DFT results

Crystal, Symmetry, Case, Theory, Result
TlVF8, Amm2, +1% uniaxial strain along [001], M06-SX, theoretical smallest direct gap 4.732 eV
PdAuAl2, "C2/m, monoclinic", -, r²SCAN+rVV10, density of states within about 0.4 eV of the Fermi level 0.309 states/eV per atom